Computed values

The (010) surface of Mn in Cmcm (13.7 Å film) was studied in PBEsol, where its density of states within about 0.2 eV of the Fermi level equals 1.381 states/eV per atom.